DFT results

Task: estimate the HSE06 hybrid DFT result for CaRe3(OH)3S4·3H2O (space group P-3, No. 147).
Answer: theoretical E_g^dir 3.47 eV, theoretical E_g (with SOC) 3.32 eV and theoretical SOC-corrected minimum direct gap 3.35 eV